formula  space group  case  functional  E_f (BEEF-vdW) [eV atom⁻¹]  BEEF-vdW ensemble spread in E_form [eV atom⁻¹]  ensemble error estimate for the energy with respect to the mixture of competing phases [meV atom⁻¹]  fraction of the ensemble in which it is lower in energy than the mixture of competing phases [%]
Hf5Si4  #92  compare: mixture  BEEF-vdW  -0.778  0.165  16  29
BiSc2O2  I4/mmm  compare: mixture  BEEF-vdW  -2.537  0.220  26  17